Interstitial N in monoclinic ZrO2 [P21/c] (net spin 1 μB at charge +2 and 0 μB at charge +1) was studied in HISS (remark: such values missed their lab check), where its full width at half maximum of the emission band at 0 K for electron capture at charge +2 equals 0.45 eV.

MoCp2Cl2 adsorbed on Mo(110) precovered with 11.4 H per nm² (1.75 nm² cell) was studied in optB88-vdW//rev-vdW-DF2 (remark: the same calculation in rev-vdW-DF2 missed its lab check on clean surfaces; an adsorbed state may be short-lived; it may split as it lands; it binds differently on the clean surface), where its change in adsorbate binding energy from the clean surface (positive = weakened, negative = strengthened) equals 0.71 eV.

The 10 O atoms (those within 4 Å of the defect) at an O vacancy (charge 0; the missing O was bonded to 3 In and 1 Zn; nearest metals In at 1.6 Å, Zn at 1.8 Å, In at 2.0 Å, In at 2.9 Å and In at 3.7 Å) in amorphous ternary oxide containing indium and zinc in a mole ratio of 2 to 1 was studied in r²SCAN (remark: not checked against measurements; a learned potential made the glass; includes a lasting rearrangement of the glass), where its average defect-induced change in the initial-state O 1s binding energy of the same atoms equals 0.20 eV.

Within HISS, a near-interface Si dangling bond (three N neighbours) with an extra O, Si3N4 on polar-face Al0.25Ga0.75N (1.0 Å into the amorphous Si3N4 from interface 2, the N face, (000-1), of Al0.25Ga0.75N against Si3N4) (remark: one site in one model; the site was built around H, so may be tight; a lower structure may be missing; the passivant also bonds to other atoms; its rebonding leaves an atom further out short of a bond; not checked against measurements) is found to have a passivation energy referenced to molecular O2 (negative = exothermic, EF at mid-gap of Al0.25Ga0.75N) of -2.95 eV and a passivation reaction energy (negative if exothermic) from H2O, releasing H2 (Fermi level at mid-gap of Al0.25Ga0.75N) of -0.19 eV.

An O atom (bonded to 3 In and 1 Ga; 3.23 Å from the defect) at an O vacancy holding one H (charge +1; as H on metal; the missing O was bonded to 4 In; nearest metals In at 2.2 Å, In at 2.3 Å, In at 2.3 Å, In at 2.4 Å and In at 3.6 Å) in amorphous ternary oxide containing indium and gallium in a mole ratio of 3 to 1 was studied in r²SCAN (remark: not checked against measurements; a learned potential made the glass; without the cell's charged background, about 0.2 eV higher per unit of positive charge; with the core hole its sign may differ), where its initial-state ΔBE(O 1s) vs. the O mean in the defect-free film equals 0.21 eV and its defect-induced initial-state shift in the O 1s binding energy of the same atom equals -0.02 eV.

Solute Ag atoms in niobium nitride (Nb4N3) [I4/mmm, No. 139] (rich limits set by the pure elements or spontaneous vacancies, ignoring other compounds) was studied in PBEsol on r²SCAN geometries (remark: not checked against measurements), where its equilibrium Ea for interstitial diffusion from the ground-state site, Nb-rich equals 5.47 eV and its equilibrium Ea for interstitial diffusion from the ground-state site, N-rich equals 7.51 eV.

Within PBEsol on HSE06 geometries, the complex formed by a N-site vacancy and a C-on-N substitution in BN [F-43m, No. 216] (charge -1, spin 1/2, about Cs symmetry, nucleus: B with 4 N at 1.55 to 1.56 Å, 2.52 Å from the atom with the most spin, mean of 2 alike) is found to have an isotropic ¹¹B hyperfine coupling constant of 9.81 MHz, a dipolar hyperfine coupling T of ¹¹B (A∥ = a_iso + 2T) of 1.12 MHz, a ¹¹B nuclear quadrupole coupling eQV_zz/h of -0.09 MHz and a Voronoi spin population of the atom of 0.011 electrons.

Within r²SCAN, the Mo-F complex (substitutional Mo and off-center substitutional F on two Ru sites) in Ru [P6_3/mmc, No. 194] (96-site supercell, 2.08 Å apart, on lattice sites 2.65 Å apart, sharing 2 host neighbours, F beside 2 Ru) (remark: this method missed its lab check on indium's pairs in Cu and Ag; may include binding to the vacancy beside F; the interaction reaches far, so further shells and periodic images may matter) is found to have a pair binding energy (positive when binding is favorable) of 0.458 eV.

the Ru/o-ZrO2/Ru stack in short circuit ((111)-oriented Pca2_1 film, (0001)-oriented metal) (6 cation planes thick, hcp Ru strained to fit the film, abrupt single-domain model, polarization counted from cubic fluorite, with 1/2 F added for each outermost cation at its top interface, polarized toward the top interface) was studied in r²SCAN+rVV10 (remark: not checked against measurements; rough, as the potential in the film isn't linear; the film became distorted at an interface), where its electric field across the film thickness (negative when opposing the polarisation) equals 1.5 MV/cm.

Interstitial Mg in diamond cubic Si [Fd-3m] (charge +1, spin 1/2, about Td symmetry, nucleus: Si with 4 Si at 2.36 to 2.43 Å and 1 Mg at 2.78 Å, 2.78 Å from the atom with the most spin, mean of 6 alike) was studied in HSE (remark: probably depends on the cell's size; sensitive to the k-mesh; rough, as it's sensitive to the k-mesh; the isotropic part lacks core polarization), where its eigenvalue of A(²⁹Si) closest to zero equals -14.2 MHz, its ²⁹Si A-tensor principal component of second-largest magnitude equals -14.8 MHz and its largest-magnitude principal value of the ²⁹Si hyperfine tensor equals -15.2 MHz.

Within HSE, the complex formed by a Cu interstitial defect and an Al-on-Hf substitution in baddeleyite-type HfO2 (charge +3, spin 1/2, about C1 symmetry, nucleus: O with 1 Al at 2.03 Å, 3 Hf at 2.22 to 2.70 Å and 1 Cu at 2.36 Å, 2.47 Å from the atom with the most spin) is found to have a ¹⁷O hyperfine coupling (Axx + Ayy + Azz)/3 of -18.9 MHz, an axial component of the ¹⁷O hyperfine tensor, (A∥ − A_iso)/2 of -16.8 MHz, a nuclear quadrupole coupling constant of ¹⁷O of -1.79 MHz, an EFG asymmetry parameter η of 0.32, a Voronoi spin population of the atom of 0.098 electrons and a s-orbital spin population in the atom's PAW sphere of 0.003 electrons.

the reactant complex of the gas-phase abstraction Ti(N(CH3)2)2Cl2 + NH2 → Ti(CH3NCH2)(N(CH3)2)Cl2 + NH3 (doublet) was studied in PBE0-D3(BJ)//ωB97X-D3(BJ) (remark: not checked against measurements), where its H(298 K) − ΣH(free reactants, 298 K) equals -44.2 kJ mol⁻¹.

Within binary-encounter-Bethe (BEB) theory on G0W0 levels//ωB97X-D3(BJ), gaseous Hf(EtCp) (name: (ethylcyclopentadienyl)hafnium) (remark: not checked against measurements) is found to have a maximum total electron-impact ionization cross section of 24.9 Å² and a peak position of the electron-impact ionization cross section of 63 eV.

A surface Cu atom (bonded to 9 Cu, and to C of the adsorbate; 0.2 Å above the adsorbate-free surface's top heavy atom; one of 2 alike) beside intact adsorbed tricarbonyl(1,3-cyclohexadiene)ruthenium on adsorbate-free Cu(111) (coverage 1.14 per nm²) was studied in r²SCAN+rVV10 (remark: partly dissociated, with a bond stretched by over 18%; at best metastable, as a reacted form is lower), where its shortest Cu–Cu bond equals 2.48 Å, its Cu-Cu bond length (max) equals 2.62 Å and its bond length between surface Cu and adsorbate C equals 2.12 Å.

Within ωB97M-V/SMD//B3LYP-D4, the aqueous cleavage of the Si-C bond of Si(OH)-CH2 at a corner of the cage Si4(CH2)6, whose other corners bear H (a cluster model of SiC) by water (3 further explicit waters, in pure water, an alternative to the lowest path found, associative path) (remark: this method missed its lab check) is found to have a ΔG‡ at 25 °C (maximum rise in G from the reactants or any prior minimum) of 212.9 kJ mol⁻¹.

Within transition-state theory with Eckart tunneling on PW6B95-D3(BJ)//ωB97X-D3(BJ), the gas-phase oxidative addition Ru(dmbd)(CO)2 + PH3 → RuH(dmbd)(PH2)(CO)2 (dmbd: 2,3-dimethylbutadiene) (remark: the same calculation in ωB97M-V missed its lab check on rates; a lower saddle may exist; overstated, as the saddle lies below the reactants; may be far slower at low pressure; the pair may be trapped as a complex) is found to have a log10 of the high-pressure-limit rate constant (cm³ molecule⁻¹ s⁻¹) at 100 °C of -10.2, a log10 of the high-pressure-limit rate constant (cm³ molecule⁻¹ s⁻¹) at 200 °C of -11.0, a log10 of the high-pressure-limit rate constant (cm³ molecule⁻¹ s⁻¹) at 300 °C of -11.5 and a log10 of the high-pressure-limit rate constant (cm³ molecule⁻¹ s⁻¹) at 400 °C of -11.8.

Within HSE06 on r²SCAN geometries, a Ga atom (bonded to 5 O; 3.78 Å from the defect) at an O vacancy (charge +2; the missing O was bonded to 1 In, 1 Ga and 1 Zn; nearest metals Zn at 2.2 Å, In at 2.4 Å, Ga at 2.7 Å, Ga at 3.2 Å and Ga at 3.8 Å) in amorphous In-Ga-Zn oxide (In:Ga:Zn = 1:4:1) (remark: such values missed their lab check; a learned potential made the glass; the sign means little, as η is near 1) is found to have a ⁷¹Ga C_Q of 11.4 MHz.

The reaction Al* + 3 F* + 3 H2O(g) → Al(OH)3(g) + 3 HF(g) at the added Al atom (originally bonded to 5 F) on AlF3/α-AlF3(01-12) with one AlF3 unit added (1.92 nm² cell) was studied in HSE06-D3(BJ)//r²SCAN+rVV10 (remark: r2SCAN+rVV10 missed its lab check on which materials etch), where its ΔE_rxn per atom removed (overall reaction) equals 4.57 eV.

Within rev-vdW-DF2, an ordered monolayer of the phosphonic acid C6H7O3P (R-PO(OH)2 → RPO3* + H2, R = phenyl) on bare Al(111) substrate (3.63 molecules per nm², 1 per cell) (remark: this kind of calculation missed its lab check) is found to have a monolayer thickness (top atom of the uncoated surface to top atom of the molecules, excluding H) of 7.0 Å.

An ordered monolayer of the alcohol C4H10O (R-OH → RO* + H*, R = butyl, H* on a surface anion) on bare tetragonal SrTiO3(001), TiO2-ended was studied in BEEF-vdW on rev-vdW-DF2 geometries (remark: this kind of calculation missed its lab check; at one density or more, protons moved, so the layer isn't quite the equation's product), where its packing density with the lower energy per molecule (3.3 vs. 4.95) equals 3.30 molecules/nm².

Within GGA-PBEsol, interstitial H in zinc-blende GaSb [F-43m] (charge -1) (remark: from a small supercell, whose images affect the defect strongly; the host's gap nearly or wholly closes in this functional) is found to have a bond-stretching force constant k between H and its nearest Ga neighbor of 7.3 eV/Å², a H–Ga stretching force constant for the 2nd to 4th nearest Ga atoms of -0.3 eV/Å², a H–Sb bond-stretching stiffness for each of the 3 Sb atoms closest to H of 0.2 eV/Å² and a H–Sb stretching force constant for the 4th to 6th nearest Sb atoms of 0.7 eV/Å².

the gas-phase protolysis SiH(N(CH3)2)3 + N2H4 → Si(N(CH3)2)3(NHNH2) + H2 was studied in ωB97M-V//ωB97X-D3(BJ) (remark: this method missed its lab check on activation energies), where its ΔH‡(298 K) relative to separated reactants on the singlet surface equals 143.0 kJ mol⁻¹.

Within r²SCAN, an As dangling bond (backed by two Ga and one Al) with added OH near the interface of Al2O3 on As-terminated GaAs(001) (1.0 Å into the GaAs from interface 2, the lower As-terminated (001) face of GaAs against Al2O3) (remark: one site in one model; the site was built around H, so may be tight; a lower structure may be missing; the passivant also bonds to other atoms; not checked against measurements) is found to have an Eb(OH) relative to the isolated OH radical, Eb > 0 if bound, EF = EV of GaAs of 2.85 eV, an Eb relative to an isolated OH radical (positive if bound), EF at midgap of GaAs of 3.28 eV and an OH removal energy to a free OH radical with EF at the GaAs conduction-band minimum of 3.57 eV.

the intermediate in the aqueous oxidation of the Si-H bond of SiH(SiH3)(OH)-H (a cluster model of silicon) by HO2⁻ (3 further explicit waters, etchant at 1 mol/L, multistep oxidation; at this point: adduct) was studied in B3LYP-D4/C-PCM, where its Si–H distance to the leaving group equals 1.498 Å.